DFT results

With DFT-HSE06, we obtain for cubic strontium zirconate a calculated bandgap energy of 4.91 eV.
Calculations on TiSi2O6 in C222 with DFT (LDA) yield a calculated bandgap energy of 4.25 eV.
With DFT-PBE, we obtain for Pb2GaNbO6 in P4/mmm a calculated bandgap energy of 1.29 eV.
With DFT-HSE06, we obtain for wurtzite boron phosphide (ε_[11-20] = +1.5%, uniaxial) a calculated bandgap energy of 1.63 eV. Experimentally, unstrained BP (zinc blende, F-43m) has a band gap of 2.0 eV.